Computed values

Compound & Symmetry & Functional & Curie temperature [K] & Mean field temperature [K] & Curie Weiss temperature [K] & Magnon bandwidth [meV] \\
\hline
KVMo2O8 & C2/c & r²SCAN+U & 16 & 34 & 34 & 13 \\